Crystal & Symmetry & Functional & Computed gap's slope with the logarithm of the volume [eV] & Gap's slope with pressure [meV per GPa] & Computed least direct gap's slope with the logarithm of the volume [eV] \\
\hline
CsPO3 & P2_1/c, monoclinic & r2SCAN & -4.94 & 183.3 & -5.05 \\